Calculated properties

baddeleyite-type HfO2, N–Sc defect pair (N_{O}–Sc_{Hf})
functional: PBE0
remark: N_O–Sc_Hf(+3) has rearranged away from the named sites
(3+/2+) thermodynamic transition level above the valence band edge: 1.88 eV

Ge2SiAs3 (C2/m, monoclinic), As-site Te, Wyckoff site 4i, x = 0.34, y = 0, z = 0.95
functional: DFT-HSE06
(+/0) thermodynamic transition level above the valence band edge: 1.06 eV
(+/0) thermodynamic transition level below the conduction band edge: 0.04 eV

ZnGa2GeN4 (I-42m, tetragonal), Zn-site Li
functional: DD-RSH-CAM
remark: further charges may be stable
(0/-) thermodynamic transition level above the valence band edge: 0.91 eV
(0/-) thermodynamic transition level below the conduction band edge: 2.53 eV

m-ZrO2, Si–F defect pair (Si_{Zr}–F_{i})
functional: DFT-r2SCAN
remark: some electrons of Si_Zr–F_i(-3) may be the host's own; Si_Zr–F_i can rearrange into a lower defect
(-/3-) thermodynamic transition level above the valence band edge: 4.37 eV

Ba2SiSe4 (P21/m), Se vacancy, site 4f at 0.01 0.51 0.28
functional: DD-RSH-CAM
remark: further charges may be stable
(2+/+) thermodynamic transition level above the valence band edge: 1.37 eV
(2+/+) thermodynamic transition level below the conduction band edge: 2.45 eV
(+/0) thermodynamic transition level above the valence band edge: 1.50 eV
(+/0) thermodynamic transition level below the conduction band edge: 2.32 eV

CoSbS (Pbca), Br on S's site
functional: r2SCAN with HSE06 band edges
remark: further charges may be stable
(+/0) thermodynamic transition level above the valence band edge: 0.99 eV
(+/0) thermodynamic transition level below the conduction band edge: 0.01 eV

α-MgAgSb, Ag on the Mg site
functional: DD-RSH-CAM
(0/-) thermodynamic transition level above the valence band edge: 0.00 eV
(0/-) thermodynamic transition level below the conduction band edge: 0.15 eV

SbP5O14 (Pnma, orthorhombic), H at an interstitial site
functional: r2SCAN with HSE06 band edges
(+/-) thermodynamic transition level above the valence band edge: 3.74 eV
(+/-) thermodynamic transition level below the conduction band edge: 2.59 eV

β-Si3N4, vacancy–O defect pair (V_{Si}–O_{i})
functional: DFT-HSE06
remark: v_Si–O_i(-4) may not be converged; v_Si–O_i can rearrange into a lower defect
(3-/4-) thermodynamic transition level above the valence band edge: 3.42 eV
(3-/4-) thermodynamic transition level below the conduction band edge: 2.35 eV

Sr2ZnS3 (Pnma, orthorhombic), Zn on the S site, on the 4c site with fractional coordinates (0.01, 0.25, 0.4)
functional: DD-RSH-CAM
(-/2-) thermodynamic transition level above the valence band edge: 3.50 eV
(-/2-) thermodynamic transition level below the conduction band edge: 0.57 eV
(2-/3-) thermodynamic transition level above the valence band edge: 3.99 eV
(2-/3-) thermodynamic transition level below the conduction band edge: 0.07 eV

CaY2ZrO6 (R3, rhombohedral), vacancy on the O sublattice, site multiplicity 9, Wyckoff letter b, coordinates 0.06, 0.67, 0.27
functional: r2SCAN with HSE06 band edges
remark: further charges may be stable
(2+/+) thermodynamic transition level above the valence band edge: 3.27 eV
(2+/+) thermodynamic transition level below the conduction band edge: 2.96 eV
(+/0) thermodynamic transition level above the valence band edge: 4.43 eV
(+/0) thermodynamic transition level below the conduction band edge: 1.80 eV
(0/-) thermodynamic transition level above the valence band edge: 5.62 eV
(0/-) thermodynamic transition level below the conduction band edge: 0.61 eV

RuMo2Se4 (P-1, triclinic), Se-site As, Wyckoff site 2i, x = 0.12, y = 0.28, z = 0.88
functional: r2SCAN with HSE06 band edges
(0/-) thermodynamic transition level above the valence band edge: 0.16 eV
(0/-) thermodynamic transition level below the conduction band edge: 0.76 eV

KAuSe (Cmcm), Au on K's site
functional: r2SCAN+rVV10 with HSE06 band edges
(0/2-) thermodynamic transition level above the valence band edge: 2.18 eV
(0/2-) thermodynamic transition level below the conduction band edge: 0.56 eV

CaMgSi (Pnma, orthorhombic), Ca-site Li
functional: DFT-HSE06
(0/-) thermodynamic transition level above the valence band edge: 0.00 eV
(0/-) thermodynamic transition level below the conduction band edge: 0.29 eV

GaAlP2 (R3m), Mg on Ga's site
functional: DFT-HSE06
(0/-) thermodynamic transition level above the valence band edge: 0.07 eV
(0/-) thermodynamic transition level below the conduction band edge: 2.19 eV

Ag2HgSiS4 (I-42m, tetragonal), S-site F
functional: r2SCAN with HSE06 band edges
(+/-) thermodynamic transition level above the valence band edge: 1.12 eV
(+/-) thermodynamic transition level below the conduction band edge: 0.41 eV

Y2OS2 (P2_1/c, monoclinic), native S interstitial
functional: DFT-HSE06
(2+/0) thermodynamic transition level above the valence band edge: 0.55 eV
(2+/0) thermodynamic transition level below the conduction band edge: 3.04 eV
(0/2-) thermodynamic transition level above the valence band edge: 2.57 eV
(0/2-) thermodynamic transition level below the conduction band edge: 1.01 eV

Ag2BiSbS4 (Imma), S vacancy, site 8h at 0 0.0 0.75
functional: DFT-HSE06
remark: further charges may be stable; By its imaginary polar vibration the perfect crystal would distort at 0 K, and these numbers are for the undistorted form
(2+/0) thermodynamic transition level above the valence band edge: 0.48 eV
(2+/0) thermodynamic transition level below the conduction band edge: 0.53 eV

BaAg2SnSeS3 (P1), Ba vacancy
functional: DD-RSH-CAM
(0/-) thermodynamic transition level above the valence band edge: 0.04 eV
(0/-) thermodynamic transition level below the conduction band edge: 1.65 eV
(-/2-) thermodynamic transition level above the valence band edge: 0.17 eV
(-/2-) thermodynamic transition level below the conduction band edge: 1.52 eV

ZrOS (P213), Fe on Zr's site
functional: r2SCAN with HSE06 band edges
(3+/2+) thermodynamic transition level above the valence band edge: 0.04 eV
(3+/2+) thermodynamic transition level below the conduction band edge: 3.50 eV
(2+/0) thermodynamic transition level above the valence band edge: 0.54 eV
(2+/0) thermodynamic transition level below the conduction band edge: 3.00 eV
(0/-) thermodynamic transition level above the valence band edge: 0.56 eV
(0/-) thermodynamic transition level below the conduction band edge: 2.98 eV

BaSr2As2 (P-3m1), O on As's site
functional: r2SCAN+rVV10 with HSE06 band edges
(+/0) thermodynamic transition level above the valence band edge: 1.50 eV
(+/0) thermodynamic transition level below the conduction band edge: 0.52 eV

chalcopyrite MgSiAs2, native Si interstitial
functional: r2SCAN with HSE06 band edges
remark: further charges may be stable
(2+/0) thermodynamic transition level above the valence band edge: 0.56 eV
(2+/0) thermodynamic transition level below the conduction band edge: 1.25 eV

Bi3O2S3 (I4/mmm, tetragonal), O-site F
functional: DFT-HSE06
remark: further charges may be stable
(+/0) thermodynamic transition level above the valence band edge: 0.84 eV
(+/0) thermodynamic transition level below the conduction band edge: 0.00 eV

BaAl4O7 (Pmn2_1, orthorhombic), Al-site Si, site multiplicity 4, Wyckoff letter b, coordinates 0.12, 0.68, 0.48
functional: DD-RSH-CAM
(+/-) thermodynamic transition level above the valence band edge: 7.48 eV
(+/-) thermodynamic transition level below the conduction band edge: 0.90 eV

Cu2Al2Te3Se (C2), Si on Al's site
functional: r2SCAN+rVV10 with HSE06 band edges
(+/0) thermodynamic transition level above the valence band edge: 1.32 eV
(+/0) thermodynamic transition level below the conduction band edge: 0.72 eV
(0/-) thermodynamic transition level above the valence band edge: 1.32 eV
(0/-) thermodynamic transition level below the conduction band edge: 0.72 eV

Sr2NdTaO6 (P21/c), Li on Sr's site
functional: r2SCAN with HSE06 band edges
remark: 4f levels left out
(0/-) thermodynamic transition level above the valence band edge: 1.05 eV
(0/-) thermodynamic transition level below the conduction band edge: 4.22 eV

CaMgGe (Pnma), Mg vacancy
functional: r2SCAN with HSE06 band edges
(0/-) thermodynamic transition level above the valence band edge: 0.01 eV
(0/-) thermodynamic transition level below the conduction band edge: 0.28 eV
(-/2-) thermodynamic transition level above the valence band edge: 0.02 eV
(-/2-) thermodynamic transition level below the conduction band edge: 0.27 eV

Ta2PdS6 (C2/m, monoclinic), Ta-site Ti
functional: DFT-HSE06
(0/-) thermodynamic transition level above the valence band edge: 0.01 eV
(0/-) thermodynamic transition level below the conduction band edge: 0.29 eV

beta-Ga2O3 (C2/m, monoclinic), Ca–Li defect pair (Ca_{Ga}–Li_{i})
functional: DFT-r2SCAN
(+/0) thermodynamic transition level above the valence band edge: -0.07 eV

Ag2GeTe2S (Cmc2_1, orthorhombic), Ge-site Al
functional: DFT-HSE06
(0/-) thermodynamic transition level above the valence band edge: 0.05 eV
(0/-) thermodynamic transition level below the conduction band edge: 0.63 eV

Sc2Se3 (C2/m), Sc vacancy, site 2d at 0 0.5 0.5
functional: DFT-HSE06
(+/-) thermodynamic transition level above the valence band edge: 0.29 eV
(+/-) thermodynamic transition level below the conduction band edge: 1.11 eV
(-/3-) thermodynamic transition level above the valence band edge: 0.43 eV
(-/3-) thermodynamic transition level below the conduction band edge: 0.97 eV

hexagonal GaN, Li–O defect pair (Li_{Ga}–O_{N})
functional: DFT-HSE06
(+/0) thermodynamic transition level above the valence band edge: 0.16 eV
(+/0) thermodynamic transition level below the conduction band edge: 3.04 eV
(0/-) thermodynamic transition level above the valence band edge: 0.72 eV
(0/-) thermodynamic transition level below the conduction band edge: 2.48 eV